When HfTiAu2 in P4mm is calculated with DFT-r2SCAN (remark: the magnetic order is undecided), the largest local moment is 0.49 μ_B, the magnetization is 0.00 T, the absolute spin polarisation at the Fermi level is 0.00 % and the energy of the lowest non-ferromagnetic order relative to the ferromagnetic state is -3 meV per magnetic atom.
We ran DFT-HSE06 on Fr3SbTe3 in C2/c and found that its calculated band-gap energy is 1.64 eV.
When GeMo2O6 in Pbcn is calculated with DFT-r2SCAN, the V/N is 10.3 Å³/atom.
When CuNiVO4 in Cmcm is calculated with r2SCAN+rVV10, the largest local moment is 1.60 μ_B, the magnetization is 0.00 T and the energy of the lowest non-ferromagnetic order relative to the ferromagnetic state is -7 meV per magnetic atom.
We ran DFT-HSE06 on MgZn2TeSe2 in I-4m2 and found that its calculated minimum direct band gap is 2.31 eV.
When the (010) facet of Zr4Ga3Si4 in Cmcm is calculated with the study of adsorption in HSE06 (starting from r2SCAN's structures), the E_ads(H) from HSE06 is 0.06 eV.
We ran DFT-r2SCAN on the (011) facet of SrCaAgIO6 in P2_1 (remark: may be polar) and found that its E_surf is 0.78 J m⁻².
We ran DFT-r2SCAN on the (114) facet of LaCuSb2 in I4/mmm and found that its E_surf is 0.79 J m⁻².
When Mn3PtO4(OH)8 in P-1 is calculated with r2SCAN+rVV10, the largest local moment is 2.48 μ_B, the magnetization is 0.00 T and the energy of the lowest non-ferromagnetic order relative to the ferromagnetic state is -3 meV per magnetic atom.
We ran DFT-r2SCAN on the (10-12) surface of AcO(NO3) in P-62c and found that its semilocal IP is 5.38 eV and its χ (semilocal DFT) is 3.78 eV.
We ran DFT-r2SCAN on Ba3O2(SO4) in Cmc2_1 and found that its incompressibility is 37 GPa.
When the (121) facet of TaNb11Si11B in Imm2 is calculated with DFT-r2SCAN, the E_surf is 1.86 J m⁻².
When the (320) facet of SnN2 in Pa-3 is calculated with r2SCAN+rVV10, the E_surf is 2.09 J m⁻².
We ran r2SCAN+U on Sr7Cu16MgO24 in P1 and found that its V/N is 13.0 Å³/atom.
When the (100) facet of VO(AsO4) in Pnma is calculated with r2SCAN+rVV10, the E_surf is 0.74 J m⁻².
We ran r2SCAN+U on CaFe15InSi15O48 in P1 (remark: the magnetic order is undecided) and found that its largest local moment is 3.93 μ_B and its magnetization is 0.00 T.
When Ge4Se3S in P-1 is calculated with DFT-r2SCAN, the high-frequency dielectric constant ε_∞ (r2SCAN) is 12.26.
We ran r2SCAN+rVV10 on V2Mo2O11 in Pmmn and found that its V/N is 12.2 Å³/atom.
When Ba4Pd in Cmcm (element: Pd) is calculated with DFT-r2SCAN, the surface energy of the most stable facet and termination is 0.24 J m⁻², the Φ (lowest-energy face, lowest-energy termination) is 2.31 eV and the proportion of palladium on the lowest-energy crystal face as viewed from above is 0.00 %.
We ran DFT-r2SCAN on Pt4Si7 in P-43m and found that its V/N is 16.8 Å³/atom.
When PdSiTe in P2_13 is calculated with DFT-r2SCAN, the incompressibility is 106 GPa.
When NaSrB2S4 in I4/mcm is calculated with DFT-r2SCAN, the largest local moment is 0.10 μ_B, the magnetization is 0.07 T and the absolute spin polarisation at the Fermi level is 100 %.
We ran r2SCAN+rVV10 on KSnAs in P-3m1 (face: (0 0 1)) (remark: with most of the surface rearranged) and found that its average surface energy γ_avg of the Wulff particle is 0.53 J m⁻², its surface area fraction of the dominant form on the equilibrium crystal shape is 42 %, its Wulff shape flatness is 1.16, its elongation of the Wulff shape is 1, its sphericity of the Wulff shape is 0.96 and its E_f of a 5 nm nanoparticle is -0.353 eV/atom.
When Rh2GaBi in P4/nmm is calculated with DFT-r2SCAN, the net spin moment is 0.00 μB/atom.